First-principles data

DFT-PBEsol predicts that diffusion of the pair of substitutional Co and a vacancy on Si sites along the (131) twin boundary in C54 TiSi2 (axes ordered a < b < c) (remark: not checked against measurements) has an E_segr vs the same defect in bulk TiSi2 (<0 = bound) of -2.21 eV.